FePI (Pmn21)
functional: mBJ
computed largest spacing between adjacent energy levels near the Fermi level: 0.847 eV
computed electronic gap between occupied and empty levels: 0.847 eV

ScAlO3 (scandium aluminate) (R32), Si atom occupying an Al lattice site, 1 out of 8
functional: PBEsol
substitution energy E_sub: 3.21 eV